DFT results

Q: What does r²SCAN+rVV10 give for a parallel bilayer of MoS2 sliding from AbA BcB to AbA CaC stacking (under a vertical pressure of 0.5 GPa, sites lettered from the bottom, anions in capitals) (remark: this method missed its lab check)?
A: The domain wall (DW) width (shear type, Frenkel-Kontorova estimate) is 3.78 nm.

Q: What does optB86b-vdW give for 2L α-In2Se3 (tetrahedral sides inward, AcBbA/BcCaB → AcBbA/CaAbC sliding) (stacking notation starts at the bottom, capitals mark anions) (remark: the same calculation in r2SCAN+rVV10 missed its lab check; a layer's own planes slip at some shifts, so it may keep its form only by symmetry; sensitive to the choice of valence shells)?
A: The domain wall (DW) width (shear type, Frenkel-Kontorova estimate) is 3.42 nm.

Q: What does r²SCAN+rVV10 give for a 180°-twisted (antiparallel) SnSe2 bilayer whose stacking slides from AbC AcB to AbC BaC (ε_biaxial = -4%, registry given bottom first, anions in caps) (remark: this method missed its lab check)?
A: The domain wall (DW) width (shear type, Frenkel-Kontorova estimate) is 4.30 nm.

Task: estimate the r²SCAN+rVV10 result for an antiparallel bilayer of ZrSe2 sliding from AbC AcB to AbC BaC stacking (at +4% biaxial strain, sites lettered from the bottom, anions in capitals) (remark: this method missed its lab check).
Answer: domain wall (DW) width (shear type, Frenkel-Kontorova estimate) 4.38 nm

Q: What does DFT-LDA give for an antiparallel bilayer of SnS2 sliding from AbC AcB to AbC BaC stacking (under a vertical pressure of 4 GPa, sites lettered from the bottom, anions in capitals) (remark: the same calculation in r2SCAN+rVV10 missed its lab check)?
A: The domain wall (DW) width (shear type, Frenkel-Kontorova estimate) is 1.90 nm.

Task: estimate the optB86b-vdW result for a two-layer H-MoTe2 slab in parallel orientation shearing from AbA-BcB to AbA-CaC stacking order (ε_biaxial = +1%, registry given bottom first, anions in caps) (remark: the same calculation in r2SCAN+rVV10 missed its lab check; sensitive to the choice of valence shells).
Answer: domain wall (DW) width (shear type, Frenkel-Kontorova estimate) 3.13 nm

Q: What does DFT-LDA give for a parallel bilayer of WS2 sliding from AbA BcB to AbA CaC stacking (under a vertical pressure of 8 GPa, sites lettered from the bottom, anions in capitals) (remark: the same calculation in r2SCAN+rVV10 missed its lab check)?
A: The domain wall (DW) width (shear type, Frenkel-Kontorova estimate) is 2.02 nm.

Q: What does optB86b-vdW give for a 180°-twisted (antiparallel) HfS2 bilayer whose stacking slides from AbC AcB to AbC BaC (under a normal load of 4 GPa, stacking sequence read from the bottom, uppercase = anion) (remark: the same calculation in r2SCAN+rVV10 missed its lab check; sensitive to the choice of valence shells)?
A: The domain wall (DW) width (shear type, Frenkel-Kontorova estimate) is 2.85 nm.

Q: What does DFT-LDA give for a parallel-oriented BN bilayer during a lateral shift of its top layer from Ab Bc to Ab Ca stacking (under a normal load of 4 GPa, stacking sequence read from the bottom, uppercase = anion) (remark: the same calculation in r2SCAN+rVV10 missed its lab check)?
A: The domain wall (DW) width (shear type, Frenkel-Kontorova estimate) is 4.41 nm.

Q: What does DFT-LDA give for an antiparallel bilayer of PtSe2 sliding from AbC AcB to AbC BaC stacking (at +2% biaxial strain, sites lettered from the bottom, anions in capitals) (remark: the same calculation in r2SCAN+rVV10 missed its lab check)?
A: The domain wall (DW) width (shear type, Frenkel-Kontorova estimate) is 2.55 nm.

Q: What does rev-vdW-DF2 give for a parallel bilayer of WSe2 sliding from AbA BcB to AbA CaC stacking (under a vertical pressure of 1 GPa, sites lettered from the bottom, anions in capitals) (remark: the same calculation in r2SCAN+rVV10 missed its lab check; sensitive to the choice of valence shells)?
A: The domain wall (DW) width (shear type, Frenkel-Kontorova estimate) is 3.44 nm.

Q: What does DFT-LDA give for a 180°-twisted (antiparallel) PtS2 bilayer whose stacking slides from AbC AcB to AbC BaC (ε_biaxial = -4%, registry given bottom first, anions in caps) (remark: the same calculation in r2SCAN+rVV10 missed its lab check)?
A: The domain wall (DW) width (shear type, Frenkel-Kontorova estimate) is 2.72 nm.